{"formula": "SrMgZnGe2", "sg": "I-4m2", "case": "(100) surface, 10.9 Å thick film", "xc": "r²SCAN+SOC", "electronic density of states near the Fermi level (within about 0.2 eV) [states/eV per atom]": 0.366}
{"formula": "TiMo8", "sg": "C2/m", "case": "(100) surface, 18.0 Å thick film", "xc": "LDA", "electronic density of states near the Fermi level (within about 0.2 eV) [states/eV per atom]": 0.664}
{"formula": "Hf3Zr2S8Te2", "sg": "Cm", "case": "isolated sheet, 2 ML", "xc": "vdW-DF-C09", "electronic density of states near the Fermi level (within about 0.2 eV) [states/eV per atom]": 0.114}
{"formula": "HfPd2Si2", "sg": "I4/mmm", "xc": "HSE06", "electronic density of states near the Fermi level (within about 0.2 eV) [states/eV per atom]": 0.346}
{"formula": "Ir5InGa4", "sg": "P4/mmm", "case": "(101) surface, 11.8 Å thick film", "xc": "r²SCAN+SOC", "remark": "doubtful", "electronic density of states near the Fermi level (within about 0.2 eV) [states/eV per atom]": 0.388}
{"formula": "Sc2Se", "sg": "P6_3/mmc", "xc": "PBEsol", "electronic density of states near the Fermi level (within about 0.2 eV) [states/eV per atom]": 1.729}
{"formula": "Ta4Mn", "sg": "I4/m", "case": "(101) surface, 8.6 Å thick film", "xc": "MGGAC", "electronic density of states near the Fermi level (within about 0.2 eV) [states/eV per atom]": 0.866}
{"formula": "TiVAl2", "sg": "I4/mmm", "xc": "HSE06", "electronic density of states near the Fermi level (within about 0.2 eV) [states/eV per atom]": 0.407, "average Fermi velocity [10⁵ m/s]": 4.742}
{"formula": "CrCo5", "sg": "Cm", "case": "(010) surface, 6.2 Å thick film", "xc": "r2SCAN", "electronic density of states near the Fermi level (within about 0.2 eV) [states/eV per atom]": 0.836}
{"formula": "ScZrCu4Ga2", "sg": "P-6m2", "case": "(11-20) surface, 6.2 Å thick film", "xc": "LDA", "electronic density of states near the Fermi level (within about 0.2 eV) [states/eV per atom]": 0.713}
{"formula": "EuIr2Si2", "sg": "I4/mmm", "case": "(100) surface, 8.1 Å thick film", "xc": "HSE06", "electronic density of states near the Fermi level (within about 0.2 eV) [states/eV per atom]": 0.360, "spin polarization near the Fermi level [%]": 22.81, "maximum atom-resolved spin moment [Bohr magnetons]": 6.972}
{"formula": "IrCo5", "sg": "Cm", "xc": "GAM", "electronic density of states near the Fermi level (within about 0.2 eV) [states/eV per atom]": 0.909, "spin polarization near the Fermi level [%]": -51.87, "maximum atom-resolved spin moment [Bohr magnetons]": 1.833}
{"formula": "NiWP2", "sg": "P6_3/mmc", "case": "(10-10) surface, 11.5 Å thick film", "xc": "HSEsol", "electronic density of states near the Fermi level (within about 0.2 eV) [states/eV per atom]": 0.344}
{"formula": "Ti3In3Al2", "case": "(10-10) film, about 13 Å thick (on the ordered crystal's own axes)", "xc": "PBEsol", "electronic density of states near the Fermi level (within about 0.2 eV) [states/eV per atom]": 0.746}
{"formula": "Ca2RuRhO6", "sg": "C2/m", "case": "(110) surface, 11.9 Å thick film", "xc": "BEEF-vdW", "remark": "doubtful", "electronic density of states near the Fermi level (within about 0.2 eV) [states/eV per atom]": 0.530, "spin polarization near the Fermi level [%]": -6.52, "maximum atom-resolved spin moment [Bohr magnetons]": 0.855}
{"formula": "ScIrCoIn", "sg": "F-43m", "xc": "LDA", "electronic density of states near the Fermi level (within about 0.2 eV) [states/eV per atom]": 0.419, "average Fermi velocity [10⁵ m/s]": 2.995}
{"formula": "HfVGe", "sg": "P4/nmm", "case": "(100) surface, 14.6 Å thick film", "xc": "r2SCAN", "electronic density of states near the Fermi level (within about 0.2 eV) [states/eV per atom]": 0.604}
{"formula": "Pt2Cu5Ge", "sg": "Pbam", "case": "(100) surface, 13.1 Å thick film", "xc": "HSEsol", "electronic density of states near the Fermi level (within about 0.2 eV) [states/eV per atom]": 0.256}
{"formula": "W4Rh5Zn", "sg": "P4/mmm", "case": "(110) surface, 7.8 Å thick film", "xc": "LDA", "remark": "doubtful", "electronic density of states near the Fermi level (within about 0.2 eV) [states/eV per atom]": 0.991}
{"formula": "RhAl2", "sg": "P-62m", "case": "(10-10) surface, 6.1 Å thick film", "xc": "PBEsol", "electronic density of states near the Fermi level (within about 0.2 eV) [states/eV per atom]": 0.467}
{"formula": "Cr", "sg": "Im-3m", "xc": "MS1", "electronic density of states near the Fermi level (within about 0.2 eV) [states/eV per atom]": 0.587, "average Fermi velocity [10⁵ m/s]": 5.964}
{"formula": "MgMnGe", "sg": "P4/nmm", "case": "(100) surface, 9.6 Å thick film", "xc": "r2SCAN", "electronic density of states near the Fermi level (within about 0.2 eV) [states/eV per atom]": 0.488, "spin polarization near the Fermi level [%]": -21.82, "maximum atom-resolved spin moment [Bohr magnetons]": 3.519}
{"formula": "Nb3W", "sg": "R-3m", "xc": "SCAN+rVV10", "electronic density of states near the Fermi level (within about 0.2 eV) [states/eV per atom]": 1.122, "average Fermi velocity [10⁵ m/s]": 5.640}
{"formula": "Ti2NiP", "sg": "P2_1/m", "case": "(001) surface, 12.9 Å thick film", "xc": "PBEsol", "electronic density of states near the Fermi level (within about 0.2 eV) [states/eV per atom]": 1.081}
{"formula": "Ta2VSi2", "sg": "P4/mbm", "xc": "r²SCAN+rVV10", "electronic density of states near the Fermi level (within about 0.2 eV) [states/eV per atom]": 0.640}
{"formula": "Ti2Al", "sg": "P6_3/mmc", "case": "(10-10) surface, 15.6 Å thick film", "xc": "LDA", "electronic density of states near the Fermi level (within about 0.2 eV) [states/eV per atom]": 1.468}
{"formula": "FeCo2Pt", "case": "(100) film, about 7 Å thick, with Ru for the outermost Fe", "xc": "r2SCAN", "electronic density of states near the Fermi level (within about 0.2 eV) [states/eV per atom]": 0.738, "spin polarization near the Fermi level [%]": -40.65, "maximum atom-resolved spin moment [Bohr magnetons]": 3.070}
{"formula": "heazlewoodite-type Ni3Se2", "case": "(10-10) surface, 5.1 Å thick film", "xc": "PBEsol", "electronic density of states near the Fermi level (within about 0.2 eV) [states/eV per atom]": 0.921}
{"formula": "Ag8Cu", "sg": "C2/m", "case": "(100) surface, 8.7 Å thick film", "xc": "vdW-DF3-opt2", "remark": "doubtful", "electronic density of states near the Fermi level (within about 0.2 eV) [states/eV per atom]": 0.308}
{"formula": "MoMn2Ga", "sg": "Fm-3m", "xc": "BEEF-vdW", "remark": "doubtful", "electronic density of states near the Fermi level (within about 0.2 eV) [states/eV per atom]": 0.780, "average Fermi velocity [10⁵ m/s]": 2.300, "spin polarization near the Fermi level [%]": 4.34, "maximum atom-resolved spin moment [Bohr magnetons]": 2.950}
{"formula": "Au6CuIn2", "sg": "P4_2/mnm", "case": "(001) surface, 6.0 Å thick film", "xc": "r2SCAN", "remark": "doubtful", "electronic density of states near the Fermi level (within about 0.2 eV) [states/eV per atom]": 0.347}
{"formula": "TaPd3", "sg": "Pmmn", "xc": "rMS-RPBEl", "electronic density of states near the Fermi level (within about 0.2 eV) [states/eV per atom]": 0.516}